Simulation summary

- non-crystalline InGaZnO4, Ga atom (bonded to 5 O; 2.54 Å from the defect) at interstitial H (charge +1; as a hydroxyl; nearest metals Zn at 2.5 Å, Ga at 2.5 Å, In at 2.6 Å, Zn at 2.6 Å and In at 2.9 Å): DFT (r2SCAN) (remark: such values missed their lab check; a learned potential made the glass; includes a lasting rearrangement of the glass) gallium-71 quadrupolar coupling C_Q -17.0 MHz, EFG asymmetry parameter η 0.54